Computed values

Compound  Symmetry  Case  experimental value  Theory  Remark  Result
Ag  Fm-3m  +1.5% biaxial strain in the (001) plane, other dimensions held  unstrained Ag (Fm-3m): plasma energy 9.17 eV (Drude fit to measured dielectric function), plasma energy 9.2 eV (Drude fit with constant interband permittivity), plasma energy 9 eV  DFT-PBEsol  -  mean Fermi velocity 13.98 10⁵ m/s; Drude plasma energy (mean over directions) 9.084 eV; Drude plasma energy (in the basal plane) 9.086 eV; Drude plasma energy (along c) 9.080 eV; resistivity times mean free path, ρλ (mean over directions) 8.480 10⁻¹⁶ Ω m²; resistivity times mean free path, ρλ (in the basal plane) 8.464 10⁻¹⁶ Ω m²
L10 CuNi  -  -  -  AM05  -  mean Fermi velocity 2.838 10⁵ m/s; Drude plasma energy (mean over directions) 5.841 eV; Drude plasma energy (in the basal plane) 6.106 eV; Drude plasma energy (along c) 5.271 eV; resistivity times mean free path, ρλ (mean over directions) 6.633 10⁻¹⁶ Ω m²; resistivity times mean free path, ρλ (in the basal plane) 5.893 10⁻¹⁶ Ω m²
B11 AgTi  -  -  -  DFT-r2SCAN  doubtful  mean Fermi velocity 2.861 10⁵ m/s
hexagonal close-packed Re  -  -  -  rev-vdW-DF2  doubtful  mean Fermi velocity 5.039 10⁵ m/s
intermetallic NbMo  No. 221  -  -  optB88-vdW  doubtful  mean Fermi velocity 8.340 10⁵ m/s
Au2CuIn  P3m1  on the lattice of Au2AgIn  -  DFT-r2SCAN  -  mean Fermi velocity 10.27 10⁵ m/s
L1₁-ordered CuPt  -  -  -  DFT (LDA)  -  mean Fermi velocity 7.923 10⁵ m/s; Drude plasma energy (mean over directions) 7.293 eV; Drude plasma energy (in the basal plane) 8.154 eV; Drude plasma energy (along c) 5.157 eV; resistivity times mean free path, ρλ (mean over directions) 7.939 10⁻¹⁶ Ω m²; resistivity times mean free path, ρλ (in the basal plane) 6.502 10⁻¹⁶ Ω m²
nickel selenide (NiSe)  No. 194  at the lattice parameters of NiS  -  RPBE  doubtful  mean Fermi velocity 4.395 10⁵ m/s
TaSbS$_{2}$  No. 187  -  -  r2SCAN+SOC  doubtful  mean Fermi velocity 8.146 10⁵ m/s
W3Ni  Pm-3m  -  -  SCAN  doubtful  mean Fermi velocity 5.213 10⁵ m/s
B19 IrMo  -  -  -  DFT-PBE  -  mean Fermi velocity 5.530 10⁵ m/s
B2 CuPd  No. 221  ε_[110] = -2%, uniaxial  -  DFT (LDA)  -  mean Fermi velocity 3.686 10⁵ m/s; energy relative to the unstrained cell 2.146 meV/atom; uniaxial stress, positive in tension -2.302 GPa
Ti2CuAl  P4/mmm  -  -  DFT-PBEsol  doubtful  mean Fermi velocity 2.544 10⁵ m/s
RhAl3  Pm-3m  -  -  DFT-PBE  doubtful  mean Fermi velocity 5.806 10⁵ m/s
Cu3Au-type Cu$_{3}$Pd  -  -  -  vdW-DF-cx  doubtful  mean Fermi velocity 6.599 10⁵ m/s
epsilon-HfH$_{2}$  No. 139  -  -  DFT (LDA)  doubtful  mean Fermi velocity 5.030 10⁵ m/s
intermetallic IrSn$_{2}$  No. 225  -  -  PW91  doubtful  mean Fermi velocity 7.186 10⁵ m/s
Pt3Cu  Pm-3m  on the lattice of Au3Cu  -  DFT-PBEsol  -  mean Fermi velocity 3.577 10⁵ m/s; Drude plasma energy (mean over directions) 6.013 eV; resistivity times mean free path, ρλ (mean over directions) 7.163 10⁻¹⁶ Ω m²
TiTaAg₂  P6̄m2  in the TiTaCu₂ lattice  -  DFT-PBE  doubtful  mean Fermi velocity 2.776 10⁵ m/s
intermetallic TiOs  No. 221  at the lattice parameters of HfOs  -  DFT-r2SCAN  doubtful  mean Fermi velocity 5.037 10⁵ m/s
intermetallic TiCd  No. 129  -  -  DFT-PBE  doubtful  mean Fermi velocity 3.545 10⁵ m/s
yttrium carbide (YC$_{2}$)  No. 191  at the lattice parameters of YB$_{2}$  -  r2SCAN+SOC  doubtful  mean Fermi velocity 7.042 10⁵ m/s
intermetallic CuAl$_{2}$  No. 164  at the lattice parameters of NiAl$_{2}$  -  DFT (LDA)  doubtful  mean Fermi velocity 10.46 10⁵ m/s
alpha′-Ag3In  Pm-3m  at 7.5 GPa  -  r2SCAN+D3(BJ)  -  mean Fermi velocity 13.39 10⁵ m/s
B2 AuZn  No. 221  -  -  DFT-r2SCAN  doubtful  mean Fermi velocity 16.77 10⁵ m/s
VN  P-6m2  on the lattice of TaN  unstrained VN (Fm-3m): shear modulus 159 GPa (isotropic average); unstrained VN (cubic, Fm-3m): Young's modulus 380 GPa (298 K)  DFT-PBEsol  -  mean Fermi velocity 2.086 10⁵ m/s; shear modulus (Hill average) 129.6 GPa; Young's modulus (Hill average) 270.0 GPa; elastic constant C11 275.9 GPa; elastic constant C12 47.70 GPa; elastic constant C13 -48.36 GPa